Within r2SCAN, the orthorhombic Tm₅Pt₄ (0 1 0) surface in No. 62 is found to have a r2SCAN-calculated hydrogen adsorption energy ΔE_H of -0.63 eV, a *CO adsorption energy ΔE from r2SCAN of -1.444 eV and an E_ads(H) − E_ads(CO) (r²SCAN) of 0.81 eV.
Fe3GaSi2 in P-3m1 (slab: large) was studied in r2SCAN, where its r2SCAN-calculated hydrogen adsorption energy ΔE_H equals -0.41 eV, its r2SCAN-calculated sulfur adsorption energy ΔE_S equals -1.65 eV and its r²SCAN adsorption energy difference ΔE_H* − ΔE_S* equals 1.24 eV.
Within r2SCAN, the monoclinic Ta₂S₃ (1 0 -1) surface in No. 11 is found to have a r2SCAN-calculated hydrogen adsorption energy ΔE_H of 0.23 eV.
the tetragonal Co₂Al₃ (0 0 1) surface in No. 139 was studied in r2SCAN, where its r2SCAN-calculated hydrogen adsorption energy ΔE_H equals -0.55 eV, its r2SCAN-calculated chlorine adsorption energy ΔE_Cl equals -2.18 eV and its r²SCAN adsorption energy difference ΔE_H* − ΔE_Cl* equals 1.63 eV.
the orthorhombic HfAl (2 1 0) surface in No. 62 was studied in r2SCAN, where its r2SCAN-calculated hydrogen adsorption energy ΔE_H equals -0.95 eV.
the orthorhombic ScTi₂N₃ (0 1 0) surface in No. 71 was studied in r2SCAN, where its r2SCAN-calculated hydrogen adsorption energy ΔE_H equals 0.22 eV, its *OH adsorption energy ΔE from r2SCAN equals -1.226 eV and its E_ads(H) − E_ads(OH) (r²SCAN) equals 1.44 eV.
Within r2SCAN, the (010) surface of Ba2Pt3Ga5 in Ibam is found to have a r2SCAN-calculated hydrogen adsorption energy ΔE_H of -0.22 eV, a r2SCAN-calculated oxygen adsorption energy ΔE_O of -1.16 eV and a r²SCAN adsorption energy difference ΔE_H* − ΔE_O* of 0.94 eV.
Within r2SCAN, the (01-18) surface of Zr3TaN4 in R-3m is found to have a r2SCAN-calculated hydrogen adsorption energy ΔE_H of -0.47 eV, a *OH adsorption energy ΔE from r2SCAN of -1.69 eV and an E_ads(H) − E_ads(OH) (r²SCAN) of 1.22 eV.
A (1 1 -3)-oriented surface of orthorhombic ErNiO₃ (erbium nickelate) in No. 62 was studied in r2SCAN, where its r2SCAN-calculated hydrogen adsorption energy ΔE_H equals -2.421 eV.
Within r2SCAN, the monoclinic YHf₄N (1 0 0) surface in No. 15 is found to have a r2SCAN-calculated hydrogen adsorption energy ΔE_H of -1.28 eV.
tetragonal NiRh₃Zn₄ in No. 123 was studied in r2SCAN, where its r2SCAN-calculated hydrogen adsorption energy ΔE_H equals -0.76 eV, its *CO adsorption energy ΔE from r2SCAN equals -2.201 eV and its E_ads(H) − E_ads(CO) (r²SCAN) equals 1.44 eV.
Within r2SCAN, the tetragonal CeMo₂Si₂C (0 0 1) surface in No. 123 is found to have a r2SCAN-calculated hydrogen adsorption energy ΔE_H of -0.52 eV, a *OH adsorption energy ΔE from r2SCAN of -1.466 eV and an E_ads(H) − E_ads(OH) (r²SCAN) of 0.95 eV.
Within r2SCAN, orthorhombic Ru₅Si₃ in No. 55 is found to have a r2SCAN-calculated hydrogen adsorption energy ΔE_H of -0.771 eV.
the orthorhombic NbSn (1 0 1) surface in No. 62 (slab: large) was studied in r2SCAN, where its r2SCAN-calculated hydrogen adsorption energy ΔE_H equals -0.83 eV, its r2SCAN-calculated nitrogen adsorption energy ΔE_N equals -1.74 eV and its r²SCAN adsorption energy difference ΔE_H* − ΔE_N* equals 0.909 eV.
Within r2SCAN, the tetragonal Zr₅Te₄ (1 1 0) surface in No. 87 is found to have a r2SCAN-calculated hydrogen adsorption energy ΔE_H of -0.74 eV, a r2SCAN-calculated chlorine adsorption energy ΔE_Cl of -2.00 eV and a r²SCAN adsorption energy difference ΔE_H* − ΔE_Cl* of 1.27 eV.
The (100) surface of TaAuBe in Cmcm (slab: large) was studied in r2SCAN, where its r2SCAN-calculated hydrogen adsorption energy ΔE_H equals -1.21 eV.
PbLa3Te2 in Immm was studied in r2SCAN, where its r2SCAN-calculated hydrogen adsorption energy ΔE_H equals 0.16 eV, its r2SCAN-calculated chlorine adsorption energy ΔE_Cl equals -2.05 eV and its r²SCAN adsorption energy difference ΔE_H* − ΔE_Cl* equals 2.21 eV.
Within r2SCAN, the orthorhombic Ta₂Ge (2 1 0) surface in No. 62 is found to have a r2SCAN-calculated hydrogen adsorption energy ΔE_H of -1.16 eV, a r2SCAN-calculated sulfur adsorption energy ΔE_S of -3.26 eV and a r²SCAN adsorption energy difference ΔE_H* − ΔE_S* of 2.10 eV.
Within r2SCAN, the monoclinic U₂CoGe₂ (2 0 -1) surface in No. 12 is found to have a r2SCAN-calculated hydrogen adsorption energy ΔE_H of -0.609 eV, a *CO adsorption energy ΔE from r2SCAN of -1.31 eV and an E_ads(H) − E_ads(CO) (r²SCAN) of 0.70 eV.
Within r2SCAN, the orthorhombic Zr₅Co₄Ni (0 1 0) surface in No. 63 (slab: large) is found to have a r2SCAN-calculated hydrogen adsorption energy ΔE_H of -1.02 eV, a r2SCAN-calculated oxygen adsorption energy ΔE_O of -2.39 eV and a r²SCAN adsorption energy difference ΔE_H* − ΔE_O* of 1.37 eV.
Within r2SCAN, the (0001) surface of CaNi in R-3m is found to have a r2SCAN-calculated hydrogen adsorption energy ΔE_H of -0.609 eV, a *CO adsorption energy ΔE from r2SCAN of -0.94 eV and an E_ads(H) − E_ads(CO) (r²SCAN) of 0.33 eV.
The (20-1) surface of Fe3CoGa in Cm (slab: large) was studied in r2SCAN, where its r2SCAN-calculated hydrogen adsorption energy ΔE_H equals -0.76 eV, its r2SCAN-calculated nitrogen adsorption energy ΔE_N equals -1.01 eV and its r²SCAN adsorption energy difference ΔE_H* − ΔE_N* equals 0.248 eV.
Within r2SCAN, the (011) surface of TiTaSi in Fddd is found to have a r2SCAN-calculated hydrogen adsorption energy ΔE_H of -1.02 eV, a *OH adsorption energy ΔE from r2SCAN of -1.91 eV and an E_ads(H) − E_ads(OH) (r²SCAN) of 0.89 eV.
Within r2SCAN, the orthorhombic Zr₃BiN (1 3 0) surface in No. 63 is found to have a r2SCAN-calculated hydrogen adsorption energy ΔE_H of -1.34 eV, a r2SCAN-calculated sulfur adsorption energy ΔE_S of -3.57 eV and a r²SCAN adsorption energy difference ΔE_H* − ΔE_S* of 2.23 eV.
the orthorhombic GdFe₂SiC (1 1 2) surface in No. 63 was studied in r2SCAN, where its r2SCAN-calculated hydrogen adsorption energy ΔE_H equals -0.981 eV, its *CO adsorption energy ΔE from r2SCAN equals -2.38 eV and its E_ads(H) − E_ads(CO) (r²SCAN) equals 1.40 eV.
TiMo5 in C2/m was studied in r2SCAN, where its r2SCAN-calculated hydrogen adsorption energy ΔE_H equals -0.98 eV.
the tetragonal ZrTi₂Ga₄ (1 0 1) surface in No. 139 was studied in r2SCAN, where its r2SCAN-calculated hydrogen adsorption energy ΔE_H equals -0.55 eV, its *OH adsorption energy ΔE from r2SCAN equals -1.292 eV and its E_ads(H) − E_ads(OH) (r²SCAN) equals 0.74 eV.
the monoclinic Co₃Ir₂ (3 1 -1) surface in No. 12 was studied in r2SCAN, where its r2SCAN-calculated hydrogen adsorption energy ΔE_H equals -0.571 eV.
the hexagonal KPd₃Hg₂ (0001) surface in No. 191 was studied in r2SCAN, where its r2SCAN-calculated hydrogen adsorption energy ΔE_H equals -0.81 eV.
the monoclinic Fe₅Ni₇ (3 1 -2) surface in No. 12 (slab: large) was studied in r2SCAN, where its r2SCAN-calculated hydrogen adsorption energy ΔE_H equals -0.67 eV.
Within r2SCAN, the niobium indium carbide MAX phase (0001) surface in No. 194 is found to have a r2SCAN-calculated hydrogen adsorption energy ΔE_H of -1.24 eV.
The (0001) surface of ScZr4Se8 in R-3m was studied in r2SCAN, where its r2SCAN-calculated hydrogen adsorption energy ΔE_H equals -0.17 eV, its r2SCAN-calculated nitrogen adsorption energy ΔE_N equals 0.17 eV and its r²SCAN adsorption energy difference ΔE_H* − ΔE_N* equals -0.339 eV.